Computed values

r²SCAN+rVV10 run on SnAg₂Cs₂S₄ (P4₂/mcm) finished: cesium electric field gradient (Vzz) = 0.70 ×10²¹ V/m², (Vxx − Vyy)/Vzz at the Cs site = 0.90, magnitude of the Cs quadrupole coupling constant = 0.058 MHz, highest nuclear quadrupole resonance frequency of cesium = 0.011 MHz, silver electric field gradient (Vzz) = 2.47 ×10²¹ V/m², (Vxx − Vyy)/Vzz at the Ag site = 0.32
DFT (r2SCAN) run on InPd₄Sc₂Y (R3̄m) finished: yttrium electric field gradient (Vzz) = 1.80 ×10²¹ V/m², (Vxx − Vyy)/Vzz at the Y site = 0.00, scandium electric field gradient (Vzz) = 1.01 ×10²¹ V/m², (Vxx − Vyy)/Vzz at the Sc site = 0.00, magnitude of the Sc quadrupole coupling constant = 5.36 MHz, highest nuclear quadrupole resonance frequency of scandium = 1.15 MHz
DFT (r2SCAN) run on ZnIn3Ga3Ge2 (P-62m) finished: zinc electric field gradient (Vzz) = -0.33 ×10²¹ V/m², (Vxx − Vyy)/Vzz at the Zn site = 0.00, magnitude of the Zn quadrupole coupling constant = 0.973 MHz, highest nuclear quadrupole resonance frequency of zinc = 0.292 MHz, indium electric field gradient (Vzz) = 2.85 ×10²¹ V/m², (Vxx − Vyy)/Vzz at the In site = 0.82
DFT (r2SCAN) run on RuCoY (Imma) finished: yttrium electric field gradient (Vzz) = -2.95 ×10²¹ V/m², (Vxx − Vyy)/Vzz at the Y site = 0.59, cobalt electric field gradient (Vzz) = 1.47 ×10²¹ V/m², (Vxx − Vyy)/Vzz at the Co site = 0.68, magnitude of the Co quadrupole coupling constant = 14.9 MHz, highest nuclear quadrupole resonance frequency of cobalt = 3.04 MHz